First-principles data

Within PBEsol, monoclinic Al1 As1 Ga2 O7 (space group Cm) is found to have a transverse wave speed c_T in a polycrystalline solid of 3.438 km s⁻¹ and a θ_D from elastic constants of 512.2 K. monoclinic Ba6 Bi1 Br3 Sb2 (space group C2/m) was studied in PBEsol, where its transverse wave speed c_T in a polycrystalline solid equals 1.578 km s⁻¹ and its θ_D from elastic constants equals 151.7 K. Within PBEsol, rhombohedral B6 Nb2 W1 (space group R-3m) is found to have a transverse wave speed c_T in a polycrystalline solid of 4.636 km s⁻¹ and a θ_D from elastic constants of 737.8 K. rhombohedral ordered KRbSe0.5Te0.5 (space group R3m) was studied in PBEsol, where its transverse wave speed c_T in a polycrystalline solid equals 1.488 km s⁻¹ and its θ_D from elastic constants equals 141.2 K. Ca2Nb2O7 (space group Cmc21) was studied in PBEsol, where its transverse wave speed c_T in a polycrystalline solid equals 3.579 km s⁻¹ and its θ_D from elastic constants equals 506.8 K. Zr2NiAl (space group Pmm2) was studied in HSE06, where its transverse wave speed c_T in a polycrystalline solid equals 2.551 km s⁻¹ and its θ_D from elastic constants equals 325.1 K. tetragonal Al2 As2 B1 P1 (space group I-4m2) was studied in PBEsol, where its transverse wave speed c_T in a polycrystalline solid equals 3.858 km s⁻¹ and its θ_D from elastic constants equals 479.4 K. Within PET-OMAD-S (machine-learned potential), Sc2Pt2BiSb (space group P-4m2) is found to have a transverse wave speed c_T in a polycrystalline solid of 2.227 km s⁻¹ and a θ_D from elastic constants of 266.0 K. monoclinic Hg1 I2 O2 Sn1 Sr1 (space group Cm) was studied in PBEsol, where its transverse wave speed c_T in a polycrystalline solid equals 1.589 km s⁻¹ and its θ_D from elastic constants equals 181.4 K. Within HSE06, CaFe2Al3 (space group P4/mmm) is found to have a transverse wave speed c_T in a polycrystalline solid of 3.491 km s⁻¹ and a θ_D from elastic constants of 450.7 K. trigonal Al5 As1 In1 Sb5 (space group P3m1) was studied in PBEsol, where its transverse wave speed c_T in a polycrystalline solid equals 2.535 km s⁻¹ and its θ_D from elastic constants equals 273.6 K. tetragonal Co1 Sc1 Zn1 Zr1 (space group P4mm) was studied in HSE06, where its transverse wave speed c_T in a polycrystalline solid equals 3.256 km s⁻¹ and its θ_D from elastic constants equals 411.0 K. monoclinic ordered TlHf0.5Zr0.5S2Cl (space group Pm) was studied in HISS, where its transverse wave speed c_T in a polycrystalline solid equals 1.503 km s⁻¹ and its θ_D from elastic constants equals 167.2 K. orthorhombic Be3 Cd1 Se1 Te3 (space group Amm2) was studied in PBEsol, where its transverse wave speed c_T in a polycrystalline solid equals 2.370 km s⁻¹ and its θ_D from elastic constants equals 274.2 K. monoclinic Ca2 Pb1 Se2 Sr1 Te2 (space group P2/m) was studied in PET-MAD-S 1.6 (machine-learned potential), where its transverse wave speed c_T in a polycrystalline solid equals 2.265 km s⁻¹ and its θ_D from elastic constants equals 237.0 K. Within PET-MAD-S 1.6 (machine-learned potential), Ti2Au2In3Ga (space group Fmmm) is found to have a transverse wave speed c_T in a polycrystalline solid of 1.852 km s⁻¹ and a θ_D from elastic constants of 234.3 K. SnHf2SiO8 (space group Immm) was studied in PBEsol, where its transverse wave speed c_T in a polycrystalline solid equals 3.602 km s⁻¹ and its θ_D from elastic constants equals 536.5 K. Within PET-MAD-S 1.6+D3(BJ) (machine-learned potential), cubic Ca1 H6 Ru1 Sr1 (space group F-43m) is found to have a transverse wave speed c_T in a polycrystalline solid of 3.215 km s⁻¹ and a θ_D from elastic constants of 475.8 K. Within PBEsol, rhombohedral As1 Ga1 In5 N1 P4 (space group R3) is found to have a transverse wave speed c_T in a polycrystalline solid of 2.570 km s⁻¹ and a θ_D from elastic constants of 300.9 K. monoclinic ordered Ca2MgS0.5Se2.5 (space group C2/m) was studied in PET-OMat-S+D3(BJ) (machine-learned potential), where its transverse wave speed c_T in a polycrystalline solid equals 3.117 km s⁻¹ and its θ_D from elastic constants equals 360.9 K. cubic Hf1 Pd6 Sn1 (space group Fm-3m) was studied in PET-OMAD-S (machine-learned potential), where its transverse wave speed c_T in a polycrystalline solid equals 2.508 km s⁻¹ and its θ_D from elastic constants equals 334.3 K. Within PBEsol, monoclinic Br3 Cl1 K1 Na2 Tl1 (space group Pm) is found to have a transverse wave speed c_T in a polycrystalline solid of 1.547 km s⁻¹ and a θ_D from elastic constants of 166.5 K. Within PET-OMAD-S (machine-learned potential), Zr4BiAs3Se4 (space group Cm) is found to have a transverse wave speed c_T in a polycrystalline solid of 2.574 km s⁻¹ and a θ_D from elastic constants of 308.4 K. Co2P2SeS (space group P21) was studied in PBEsol, where its transverse wave speed c_T in a polycrystalline solid equals 4.609 km s⁻¹ and its θ_D from elastic constants equals 637.9 K. orthorhombic C8 La1 Y3 (space group Immm) was studied in MACE-MPA-0 (machine-learned potential), where its transverse wave speed c_T in a polycrystalline solid equals 2.609 km s⁻¹ and its θ_D from elastic constants equals 355.7 K. Within PBEsol, monoclinic K2 S2 Sb1 Sc1 Te2 (space group P2/m) is found to have a transverse wave speed c_T in a polycrystalline solid of 2.322 km s⁻¹ and a θ_D from elastic constants of 249.8 K. Within PET-OMAD-S+D3(BJ) (machine-learned potential), ZnInGaSe2STe (space group P1) is found to have a transverse wave speed c_T in a polycrystalline solid of 2.034 km s⁻¹ and a θ_D from elastic constants of 231.1 K. Within PBEsol, tetragonal ordered Ga0.5Al0.5P0.5Sb0.5 (space group P-4m2) is found to have a transverse wave speed c_T in a polycrystalline solid of 2.956 km s⁻¹ and a θ_D from elastic constants of 337.8 K. monoclinic ordered CuGaSeTe0.5S0.5 (space group C2) was studied in PBE0+SOC, where its transverse wave speed c_T in a polycrystalline solid equals 2.419 km s⁻¹ and its θ_D from elastic constants equals 284.5 K. Within PET-MAD-S 1.6 (machine-learned potential), orthorhombic Al6 Cu1 Pd1 Sr2 (space group Amm2) is found to have a transverse wave speed c_T in a polycrystalline solid of 2.899 km s⁻¹ and a θ_D from elastic constants of 350.4 K. rhombohedral B6 Fe1 Ti2 (space group R-3m) was studied in HSE06, where its transverse wave speed c_T in a polycrystalline solid equals 6.916 km s⁻¹ and its θ_D from elastic constants equals 1112 K. tetragonal Ir1 Ru1 Sc2 (space group P4/mmm) was studied in PET-OMAD-S (machine-learned potential), where its transverse wave speed c_T in a polycrystalline solid equals 2.688 km s⁻¹ and its θ_D from elastic constants equals 354.9 K.